## gaseous Si(NMe2)3(NEtMe), name: tris(dimethylamino)(ethylmethylamino)silane
G0W0@ωB97X-D3(BJ)//ωB97X-D3(BJ) results
remark: not checked against measurements
binding energy of occupied level 18 (counted from the highest, with levels of like energy grouped): 20.9 eV
binding energy of occupied level 19 (counted from the highest, with levels of like energy grouped): 21.6 eV
binding energy of occupied level 20 (counted from the highest, with levels of like energy grouped): 22.6 eV
binding energy of occupied level 21 (counted from the highest, with levels of like energy grouped): 23.7 eV
binding energy of occupied level 22 (counted from the highest, with levels of like energy grouped): 27.2 eV
binding energy of occupied level 23 (counted from the highest, with levels of like energy grouped): 27.9 eV